The point defect C_{i} in rocksalt MgO (charge +4, no free-carrier scattering, 1e20 defects/cm³, 300 K, relaxation-time approximation) was studied in HSE06 (partly with r2SCAN force constants) + T-matrix and Boltzmann transport (remark: the same calculation in r2SCAN missed its lab check on dopants that give free carriers; the defect's scattering is probably a little low), where its frequency below which phonons carry 50% of the heat equals 4.9 THz and its mean free path below which phonons carry 50% of the heat equals 31 nm.
Sn substituting for Al at the Σ3 (112)[1-10] symmetric tilt grain boundary in RhAl with the CsCl structure (one solute atom per 0.87 nm²) was studied in GGA-PBEsol (remark: not checked against measurements), where its Rice-Wang change in work of separation per solute atom, solute at its most stable site on either fracture surface (negative if embrittling) equals -1.39 eV.
Within HISS, an interstitial O2 molecule in amorphous Ga-Zn oxide (Ga:Zn = 2:1) (mean over sites beside voids, Fermi level at the conduction band minimum, against O2 gas) (remark: a learned potential made the glass; not checked against measurements, and a related check on crystals missed; without dispersion) is found to have a formation energy at charge 0 of 0.66 eV, a formation energy at charge -1 of -0.75 eV and a formation energy at charge -2 of -2.01 eV.
Within B3LYP-D4/C-PCM, the first transition state in the aqueous cleavage of the Al-O bond of Al(OH)2(H2O)-OAl(OH)2(H2O) (a cluster model of Al2O3) by acetic acid (3 further explicit waters, etchant at 1 mol/L, a path on which the metal first binds the new group; at this point: Al-O forms) is found to have a length of the Al–O bond to the leaving group of 1.812 Å, a magnitude of the imaginary vibrational frequency of 75 1/cm, a d(Al–O) of the forming bond of 2.550 Å and a ∠(incoming group···central atom–leaving group) of 80 deg.
the reaction of H2O2 with Sn(OH)–OSnOH (model compound for SnO) in water that cleaves the Sn–O linkage but not the reagent's O–O bond (3 further explicit waters, etchant at 1 mol/L, a path on which the metal first binds the new group) was studied in r2SCAN-D4/SMD//B3LYP-D4 (remark: this method missed its lab check; includes the metal's uptake of water; the metal may hold too few waters; forms with a further bridge, which can be much lower, were left out), where its Gibbs free energy of the reactant complex relative to the separated reactants at 25 °C equals -94.3 kJ/mol, its Gibbs energy of the first transition state relative to the separated reactants (Sn-O forms, Sn-O breaks and H transfer, 25 °C) equals -76.5 kJ/mol, its ΔG(INT1) at 25 °C relative to separated reactants (scissile bond intact, incoming non-water ligand coordinated to the metal) equals -95.7 kJ/mol, its G_rel of intermediate 2 after coordination of a new non-water ligand to the metal and before bond cleavage (25 °C, reference: separated reactants) equals -85.6 kJ/mol, its ΔG(TS3, Sn–O cleavage + H transfer) vs. separated reactants at 25 °C equals -63.6 kJ/mol and its G_rel of the product complex (25 °C, reference: infinitely separated reactants) equals -89.1 kJ/mol.
TiF4* → TiF3* + F* on Si/Ti-terminated Ti5Si3(0001) was studied in harmonic transition-state theory on RPBE//rev-vdW-DF2 (remark: the saddle has no imaginary mode on a rigid slab; the program warned about an electronic state), where its log10 of the reaction probability per gas-surface collision at 300 °C equals 0.0.
an O-site vacancy near the SiO2 (nitrided)/SiC (4H, polar faces) interface (2.3 Å into the amorphous SiO2 from interface 1, the Si face, (0001), of 4H-SiC against nitrided SiO2, total charge 0, reaction: among the atoms of Si-Si + HF, a step that breaks Si-Si and F-H and forms Si-H, Si-H and Si-F) was studied in HSE (remark: one path at one site in one model; a more direct path may be much lower; not checked against measurements), where its E_a (forward) equals 1.55 eV and its reverse barrier equals 1.35 eV.
the dissociation of adsorbed O3 into adsorbed O2 and O on PF3-precovered Ru(0001) (2.9 PF3 per nm²) (1.02 nm² cell) was studied in harmonic transition-state theory on RPBE//rev-vdW-DF2 (remark: no saddle was found on the path), where its log₁₀ of the reaction probability per gas-surface collision at 300 °C, without blocking by the layer equals -1.5.